DFT results

When B substituting for Si at the coincidence interface of tetragonal MoSi2(110) with Ti(0001) (most stable site, one solute atom per 0.71 nm², matched at 4:9 surface cells, rotated by 0.1°, Ti strained by 2.8% and 2.5%) is calculated with DFT-r2SCAN (remark: an idealized interface, with no sites tried inside the Ti; a lower structure may exist; a lower, rearranged form isn't counted), the smallest B-Si spacing around the B solute is 1.99 Å, the smallest B-Mo spacing around the B solute is 2.40 Å, the smallest B-Ti spacing around the B solute is 2.49 Å and the B solute Voronoi volume is 10.3 Å3.

When B substituting for Si at the Σ9 (221)[1-10] symmetric tilt grain boundary in diamond-cubic Si (most stable site, charge -1, one solute atom per 1.33 nm²) is calculated with DFT-r2SCAN (remark: no finite-size charge correction), the smallest B-Si spacing around the B solute is 2.03 Å, the B solute charge from Bader analysis is -1.74 e and the B solute Voronoi volume is 14.2 Å3.